DFT results

hexafluoroacetylacetone (enol) adsorbed on GaN(0001), with NH2 on three in four of the top Ga atoms and NH3 on the rest, coverage 0.95 per nm², intact / r2SCAN+rVV10 (remark: the slab has an unscreened polarization field; at best metastable, as a reacted form is lower in r2SCAN+rVV10) / shortest nonbonded O···H distance between adsorbate O and surface H: 2.44 Å